compound & symmetry & system & method & remark & result \\
\hline
amorphous In-Ga-Zn oxide (In:Ga:Zn = 1:4:1) & - & In atom (bonded to 6 O at 2.07 to 2.48 Å), defect-free, quenched sample 4 & HSE06 on r²SCAN geometries & such values missed their lab check, which had only other elements; a learned potential made the glass & quadrupole coupling C_Q of ¹¹⁵In 192 MHz \\
Ru(CH3)Cp(CO)2 adsorbed on Ru(0001) precovered with 10.1 O per nm² & - & 1.59 nm² cell & r²SCAN+rVV10//rev-vdW-DF2 & the same calculation in rev-vdW-DF2 missed its lab check on clean surfaces; it may split as it lands & change in adsorption energy from the clean surface (positive if weaker) 1.50 eV \\
a-InZnO (In:Zn = 1:3) & - & O atom (bonded to 1 In and 3 Zn at 1.97 to 2.24 Å), undefected host, quenched structure no. 6 & r²SCAN & such values missed their lab check; a learned potential made the glass & quadrupole coupling C_Q of ¹⁷O -2.36 MHz; field-gradient asymmetry η 0.56 \\
amorphous InGaZnO_x (In/Ga/Zn molar ratio 3/1/1) & - & O atom (bonded to 3 In; 3.56 Å from the defect) at an O vacancy holding one H (charge -1; as H on metal; the missing O was bonded to 3 In and 1 Ga; nearest metals Ga at 1.6 Å, In at 1.8 Å, In at 2.3 Å, In at 2.7 Å and In at 3.4 Å) & LAK on r²SCAN geometries & such values missed their lab check; a learned potential made the glass; metals trap two of the electrons, and in HSE06 such forms are almost never as stable as charge +1 & quadrupole coupling C_Q of ¹⁷O 4.32 MHz \\
reaction Rh(C2H4)2(acac)* → Rh(C2H4)(acac)* + C2H4* on Rh(211) precovered with 7.9 O per nm² & - & 1.78 nm² cell, acac: acetylacetonate & RPBE//rev-vdW-DF2 & the surface itself rearranges; any barrier to entering the layer is left out; DFT didn't follow the whole path & energy of the transition state relative to the gas-phase reactant 2.29 eV \\
bare W(110) surface & - & ordered monolayer of the thiol C6HF5S (R-SH → RS* + ½ H2, R = pentafluorophenyl), grafting density 3.54 molecules/nm², 2 per simulation cell & BEEF-vdW on rev-vdW-DF2 geometries & not checked against measurements & work function of the uncoated surface 5.05 eV \\
MoC & P-6m2 & Ca migration by the vacancy mechanism, on Mo's site, paired with a vacancy of Mo & RPBE on r²SCAN geometries & the same calculation in r2SCAN missed its lab check & activation energy of diffusion at a fixed vacancy concentration 2.24 eV \\
monoclinic HfO$_2$ & P2$_1$/c & H$_\text{i}$-Ta$_\text{Hf}$, charge -1, spin 1/2, about C1 symmetry, nucleus: Hf with 7 O at 2.01 to 2.28 Å, 3.9 Å from the atom with the most spin & r²SCAN on HSE06 geometries & hardly checked against measurements for such a metal; the isotropic part lacks core polarization & isotropic ¹⁷⁷Hf hyperfine coupling a 6.33 MHz; axial ¹⁷⁷Hf hyperfine coupling b (A∥ = a + 2b) 0.36 MHz \\
β-Si3N4(0001) with 6.0 NH2 and 6.0 NH per nm² & - & C atom (in C5H5Ni; bonded to H and 2 C; one of 3 alike) of the adsorbed product of the step N-H* + NiCp2 → N-Ni(C5H5)* + CpH, coverage 0.67 per nm² & r²SCAN on r²SCAN+rVV10 geometries & the product may have lower forms & Bader charge of C (ground state) -0.14 e; Bader charge of C (with the core hole, counting its charge) -1.25 e; adsorbate's gain of Bader electrons with the core hole (which overstates the charge transfer) 0.25; range of the initial-state C 1s shifts over the like atoms (highest less lowest) 0.23 eV \\
additional O atom in a-W$_4$N & - & before zero-point correction, for one supercell, atom in its lowest-energy position 1.99 Å, 2.02 Å, 2.08 Å and 2.11 Å from four nearby W atoms & r²SCAN & not checked against measurements; a site's energy may be too low, if the glass itself settled; a most stable site has a host atom moved to another place, and a lower one may have been missed; a learned potential made the glass & solution energy at the most stable site (per atom, from triplet O2 gas) -2.62 eV \\
InAs (F-43m) with Hf on 3.12% of the In sites (5.6×10²⁰ cm⁻³) & - & periodic array of neutral dopants, at the undoped r2SCAN+rVV10 lattice, no spin-orbit coupling & LAK on r²SCAN geometries & not checked against measurements; the band is ill-defined, so it's taken as rigid; the sampled k-points may miss some valleys; dopant states pin the Fermi level, so the carrier count is an estimate & Fermi level above the conduction band edge 0.908 eV \\
a-GaZnO (Ga:Zn = 5:1) & - & 60 Ga atoms, undefected host, quenched structure no. 6 & r²SCAN & such values missed their lab check; a learned potential made the glass & mean size of the quadrupole coupling C_Q of ⁷¹Ga (over all) 15.5 MHz; mean size of the quadrupole coupling C_Q of ⁷¹Ga (over the 43 bonded to 4 O) 16.4 MHz; mean size of the quadrupole coupling C_Q of ⁷¹Ga (over the 14 bonded to 5 O) 12.0 MHz; mean size of the quadrupole coupling C_Q of ⁷¹Ga (over the 3 bonded to 6 O) 19.4 MHz \\
HfC & Fm-3m & Pd migration by the vacancy mechanism, on C's site, paired with a vacancy of C & PBEsol on r²SCAN geometries & not checked against measurements; activation energies built on it missed their lab check & migration barrier (in all three dimensions) 3.49 eV; top of the highest hop in which the guest moves (above the lowest guest-vacancy pair) 1.82 eV \\
[WO(C$_3$H$_2$O$_4$)(OH)(H$_2$O)$_2$] species in an aqueous medium & - & distorted octahedral, doublet, ligand bound by 2 carboxyl O; ligand, in any protonation state: malonate & ωB97M-V/SMD//B3LYP-D4 with no outer waters & - & lowest Wiberg bond order from W to the ligand's carboxyl O 0.50; highest Wiberg bond order from W to the ligand's carboxyl O 0.59; Wiberg bond order from W to oxo 1.85; Wiberg bond order from W to hydroxide 0.77; lowest Wiberg bond order from W to water 0.21; highest Wiberg bond order from W to water 0.37 \\
clean Pt(111) surface & - & surface Pt atom (bonded to H and 9 Pt; 0.1 Å above the adsorbate-free surface's top heavy atom; one of 3 alike) beside the adsorbed product of the step NH3 → NH2* + H* (NH3 dissociates at a bond to H), adsorption density 0.94 nm⁻² & RPBE ΔSCF on r²SCAN+rVV10 geometries & the program warned about the relaxation's electronic state; the product may have lower forms & core-level Pt 4f7/2 binding energy (from the Fermi level, calibrated to one measured line) 70.85 eV; core-level Pt 4f7/2 binding-energy shift (relative to the substrate's own line) -0.22 eV \\
MoP & P-6m2 & free-standing 1.91 nm diameter [2-1-10] nanowire, 64 atoms per repeat, as Mo32P32 & PBEsol on rescaled r²SCAN geometries & - & density of states at the Fermi level 0.682 states/(eV atom) \\
Al(C2H5)3 adsorbed on Al-terminated γ-TiAl(110) precovered with 2.9 CH3CH(CH3)O per nm² & - & in-plane cell area 1.37 nm² & optB88-vdW//rev-vdW-DF2 & the same calculation in rev-vdW-DF2 missed its lab check on clean surfaces; it may split as it lands & adsorption energy (negative if bound) -1.26 eV \\
Ge-I & - & Si$_\text{Ge}$-N$_\text{Ge}$, at the measured lattice, charge 0, spin 1/2, about Cs symmetry, nucleus: N with 1 Si at 1.80 Å and 2 Ge at 1.99 to 2.00 Å, part of the defect, 3.02 Å from the atom with the most spin & PBEsol on HSE06 geometries & - & isotropic ¹⁴N hyperfine coupling a 40.2 MHz; axial ¹⁴N hyperfine coupling b (A∥ = a + 2b) 1.83 MHz; quadrupole coupling eQVzz/h of ¹⁴N -3.22 MHz; net spin on the atom (in its Voronoi cell) 0.069 electrons \\
NbC & Fm$\bar{3}$m & Ag diffusion by exchange with a vacancy, Nb-site substitutional–vacancy pair, vacancy also on the Nb site & RPBE on r²SCAN geometries & not checked against measurements; the ideal crystal is unstable in this method; the host rearranges differently round the pair and the lone vacancy & solute-vacancy binding energy (positive if they attract) 0.43 eV \\
α-quartz SiO$_2$ & P3$_2$21 & Sn$_\text{Si}$-P$_\text{Si}$, charge 0, spin 1/2, about C1 symmetry, nucleus: O with 1 P at 1.49 Å and 1 Sn at 2.17 Å, 2.17 Å from the atom with the most spin & HSE06 & - & net p spin on the atom (in its PAW sphere) 0.093 electrons \\
reaction Si(CH3)2(OCH(CH2N(CH3)2)(CH3))* → Si(CH3)(OCH(CH2N(CH3)2)(CH3))* + CH3* on Ni(111) & - & - & rev-vdW-DF2 & - & Si-C distance in the transition state (breaking bond) 2.33 Å; magnitude of the transition state's imaginary frequency (rigid slab) 150 cm-1; net Bader charge on the adsorbate in the transition state 0.28 e; zero-point correction to the forward barrier -0.05 eV \\
bare silicon (111) in the adatom and rest-atom (2×2) reconstruction & - & surface Si atom (bonded to 3 Si, and to Cl of the adsorbate; 0.2 Å above the adsorbate-free surface's top heavy atom) beside reacted SiCl4 (split into Cl3Si (on Si) and Cl (on Si)), adsorption density 0.65 nm⁻² & r²SCAN on r²SCAN+rVV10 geometries & the real surface's full reconstruction is left out; other products may be lower & Bader charge of Si (ground state) 0.74 e; Bader charge of Si (with the core hole, counting its charge) -0.18 e \\
an O vacancy near the interface of HfO2/SiO2 on Si(001) (model 2) & - & 1.0 Å into the amorphous SiO2 from interface 3, the second interface of SiO2 with HfO2, at a site bonded to 2 Si & r²SCAN & one site in one model; one charge is only metastable; not converged with the cell's size; the same calculation in HSE06 missed its lab check & transition level above valence band of Si (+2/+1) -0.05 eV; transition level above valence band of Si (+2/0) -0.46 eV \\
reaction Ir(cod)(Cp)* + O* → Ir(cyclo[CCHCHCHCH])(cod)* + OH* on Ir(211) precovered with 7.7 O per nm² & - & 1.82 nm² cell, cod: 1,5-cyclooctadiene & harmonic transition-state theory on RPBE//rev-vdW-DF2 & the barrier may be too low, as DFT didn't follow the whole path; may be too fast, as any rise to the separated fragments isn't counted & log10 of the forward rate constant in s⁻¹ (200 °C, per site at unit coverages) 5.3; log10 of the forward rate constant in s⁻¹ (300 °C, per site at unit coverages) 6.6; log10 of the forward rate constant in s⁻¹ (400 °C, per site at unit coverages) 7.6 \\
SiH$_4$ on Si-terminated tetragonal MoSi$_2$(112) with 8.1 preadsorbed Cl atoms per nm² & - & in-plane cell area 1.24 nm² & optB88-vdW//rev-vdW-DF2 & the same calculation in rev-vdW-DF2 missed its lab check on clean surfaces; the surface itself rearranges; the layer has a lower arrangement that the search missed; may include a further rebuilding of the surface & adsorption energy (negative if bound) -0.33 eV; change in adsorption energy from the clean surface (positive if weaker) -0.06 eV \\
3C-SiC & F-43m & Mo on Si's site, net spin 0 μB at charge +2 and 1 μB at charge +1 & r²SCAN & such energies were too low in their lab check & vertical emission energy if radiative (electron capture at charge +2) 1.03 eV; vertical photoionization energy (electron release from charge +1) 1.63 eV; vertical emission energy if radiative (hole capture at charge +1) 0.10 eV; vertical photoionization energy (hole release from charge +2) 0.69 eV \\
aqueous [Ce(C3H2O4)2(H2O)4]⁻ & - & square antiprismatic, doublet, ligand bound by 4 carboxyl O; ligand, in any protonation state: malonate & B3LYP-D4/C-PCM with no outer waters & - & shortest bond length from Ce to the ligand's carboxyl O 2.419 Å; longest bond length from Ce to the ligand's carboxyl O 2.471 Å; shortest bond length from Ce to water 2.624 Å; longest bond length from Ce to water 2.737 Å \\
a-GaZnO (Ga:Zn = 1:1) & - & Zn atom (bonded to 4 O; 3.12 Å from the defect) at interstitial H (charge -1; as a hydroxyl; nearest metals Ga at 2.4 Å, Zn at 2.5 Å, Zn at 2.5 Å, Ga at 2.8 Å and Ga at 3.0 Å) & r²SCAN & not checked against measurements; a learned potential made the glass; metals trap two of the electrons; without the cell's charged background, about 0.2 eV higher per unit of positive charge; with the core hole its sign may differ & initial-state Zn 1s binding-energy shift (relative to its element's mean in the defect-free film) 0.43 eV; initial-state Zn 1s binding-energy shift (relative to the same atom without the defect) 0.11 eV \\
an extra Br atom in amorphous Ti35Si22N43 & - & mean over cells, without zero-point energy & r²SCAN & not checked against measurements; a site's energy may be too low, if the glass itself settled; a saddle's energy may be too low, if the glass itself settled; a most stable site has a host atom moved to another place, and a lower one may have been missed; leaves out a cell with no converged saddle; for H in metallic glasses such barriers are mostly above the measured ones; a learned potential made the glass & activation energy of diffusion 4.88 eV \\
corundum (Al$_2$O$_3$) & - & Zr$_\text{Al}$-Zr$_\text{Al}$, charge -1, spin 1/2, about Ci symmetry, nucleus: Al with 6 O at 1.85 to 2.00 Å, 3.55 Å from the atom with the most spin, mean of 2 alike & PBEsol on HSE06 geometries & - & quadrupole coupling eQVzz/h of ²⁷Al -4.23 MHz; net spin on the atom (in its Voronoi cell) 0.002 electrons \\
GaN(0001), with NH2 on three in four of the top Ga atoms and NH3 on the rest & - & etch step *Ga + *NH2 + HCl(g) → *Ga-Cl + NH3(g) (HCl turning NH2 into NH3), 1.05 nm² cell & ωB97M-V//r²SCAN+rVV10 & not checked against measurements; a higher saddle may lie on the way; the polar slab has an unscreened field; the saddle covers only a later part of the step; the saddle may be that of another motion & activation barrier (from the start of the path) 1.18 eV; transition-state energy (relative to the separated reactants) 0.42 eV \\
individual Al atom on the (110) surface of Cu & - & - & r²SCAN+rVV10 & - & distance to the nearest Cu atom (at its lowest site) 2.43 Å; height above the clean surface's outermost atom (at its lowest site) 1.19 Å; Bader charge (at its lowest site) 1.00 e; magnitude of its Hirshfeld spin moment (at its lowest site) 0.00 μB \\